Crystal, Space group, System, Method, Remark, Formation energy [eV]
Pd2Sn4Sb, R-3m, "neutral Sn-on-Sb antisite, 28-atom cell, from the pure elements", DFT (PBEsol), -, -0.2
PtSc6Se2, "P-62m, hexagonal", "neutral selenium self-interstitial, 27-atom simulation cell, with respect to the elemental phases", GAM, doubtful: it includes the strain energy of another functional's geometry, 2.0
TaNb2Mo2Si10, Fmmm, "neutral Nb-on-Mo antisite, 45-atom cell, from the pure elements", r2SCAN meta-GGA, -, 0.0
Ca3Pd2, P4/mbm, "neutral Ca vacancy (4-fold site), 30-atom cell, Pd-rich", HSE06 hybrid DFT, doubtful: it includes the strain energy of another functional's geometry, 0.1
Ca4H14Mg3, "P-62m, hexagonal", "neutral hydrogen monovacancy (12-fold site), 63-atom simulation cell, with respect to the elemental phases", PET-OMat-S+D3(BJ) (machine-learned potential), -, 1.0
Ga3Mg3Ru2, "P-62m, hexagonal", "neutral gallium on the magnesium site, 24-atom simulation cell, with respect to the elemental phases", BLYP, doubtful: it includes the strain energy of another functional's geometry, 0.1
C3MoSi2, "P6_3mc, hexagonal", "neutral copper in an interstitial position, 48-atom simulation cell, with respect to the elemental phases", rev-vdW-DF2, doubtful: it includes the strain energy of another functional's geometry, 3.4
CdHg2S2Se, "C2, monoclinic", "neutral copper in an interstitial position, 24-atom simulation cell, with respect to the elemental phases", PET-MAD-S 1.6+D3(BJ) (machine-learned potential), -, 0.8
CaSrTe4, "P4/nbm, tetragonal", "neutral strontium monovacancy, 24-atom simulation cell, with respect to the elemental phases", MS0, -, 4.5
Hf2RhV3, "R-3m, rhombohedral", "neutral vanadium on the rhodium site, 24-atom simulation cell, with respect to the elemental phases", PET-OMat-S (machine-learned potential), -, 1.9
Sr2Au3CuGa4, C222, "neutral Cu interstitial, 30-atom cell, from the pure elements", PET-OMAD-S (machine-learned potential), doubtful, 1.1
Ga2La2Sn, "P4/mbm, tetragonal", "neutral lanthanum on the gallium site, 30-atom simulation cell, with respect to the elemental phases", PET-OMat-S (machine-learned potential), -, 2.1
Ta3VN4, P-6m2, "neutral Ta-on-V antisite, 32-atom cell, from the pure elements", r²SCAN+rVV10, doubtful: it includes the strain energy of another functional's geometry, -0.3
Heusler Ga2LiRh, -, "neutral rhodium monovacancy, 64-atom simulation cell, with respect to the elemental phases", PET-MAD-S 1.6 (machine-learned potential), -, 1.8
GePtRh, "F-43m, cubic", "neutral platinum on the rhodium site, 24-atom simulation cell, with respect to the elemental phases", r2SCAN meta-GGA, -, 0.1
CHf2N3Ti2, "P4/mmm, tetragonal", "neutral nitrogen monovacancy (next to 4 Hf and 2 Ti), 32-atom simulation cell, with respect to the elemental phases", r2SCAN meta-GGA, -, 4.0
Ga2In3N5, "Imm2, orthorhombic", "neutral indium monovacancy (site 2 of 2), 30-atom simulation cell, with respect to the elemental phases", DFT (PBEsol), -, 6.1
N4TiZr3, "Cmmm, orthorhombic", "neutral zirconium monovacancy (site 1 of 2), 32-atom simulation cell, with respect to the elemental phases", DFT-LDA, doubtful: it includes the strain energy of another functional's geometry, 3.5
CdHg5Te6, "P1, triclinic", "neutral mercury on the tellurium site (site 6 of 6), 24-atom simulation cell, with respect to the elemental phases", PET-MAD-S 1.6 (machine-learned potential), -, 1.5
CuMgScZn, "F-43m, cubic", "neutral magnesium on the copper site, 32-atom simulation cell, with respect to the elemental phases", HSE06 hybrid DFT, doubtful: it includes the strain energy of another functional's geometry, 0.7
AuNi2Sn4, "R-3m, rhombohedral", "neutral nickel self-interstitial, 28-atom simulation cell, with respect to the elemental phases", DFT (PBEsol), -, 0.1
Ni2P2U, "I4/mmm, tetragonal", "neutral phosphorus on the nickel site, 25-atom simulation cell, with respect to the elemental phases", DFT-LDA, -, 1.8
SSb3Zr5, "P-31m, trigonal", "neutral antimony monovacancy, 54-atom simulation cell, with respect to the elemental phases", DFT (PBEsol), -, 3.4
Mo2O8W, -, "neutral molybdenum monovacancy in a sheet, 33-atom simulation cell, with respect to the elemental phases", r2SCAN meta-GGA, "doubtful: a missing or small moment may come from starting with too little spin, or none", 8.8
Sr2LaMn2O7, I4/mmm, "neutral O vacancy (site 1 of 3), 48-atom cell, from the pure elements", r2SCAN meta-GGA, doubtful, 3.7
AuV, "P4/nmm, tetragonal", "neutral oxygen in an interstitial position, 32-atom simulation cell, with respect to the elemental phases", HSE06 hybrid DFT, doubtful: it includes the strain energy of another functional's geometry, 2.1
AlIn3P2Sb2, "Amm2, orthorhombic", "neutral phosphorus on the antimony site (next to 4 In), 32-atom simulation cell, with respect to the elemental phases", AM05, doubtful: it includes the strain energy of another functional's geometry, -0.5
Al3Ca2Ga4Zn, "P-4m2, tetragonal", "neutral calcium monovacancy, 30-atom simulation cell, with respect to the elemental phases", r2SCAN meta-GGA, -, 2.6
V3Co13, Amm2, "neutral Co vacancy (site 7 of 7), 32-atom cell, V-rich", r2SCAN meta-GGA, doubtful: it includes the strain energy of another functional's geometry, 1.5
Cs3Cu2P2Rb, "Pm, monoclinic", "neutral rubidium monovacancy, 32-atom simulation cell, with respect to the elemental phases", HSE06 hybrid DFT, doubtful: it includes the strain energy of another functional's geometry, 0.9
VRu2Zn, Fm-3m, "neutral Zn-on-V antisite, 32-atom cell, from the pure elements", r²SCAN+SOC, -, 1.5
Mg3MnO4, "Cmmm, orthorhombic", "neutral manganese monovacancy, 32-atom simulation cell, with respect to the elemental phases", HSE06 hybrid DFT, doubtful: it includes the strain energy of another functional's geometry, 3.2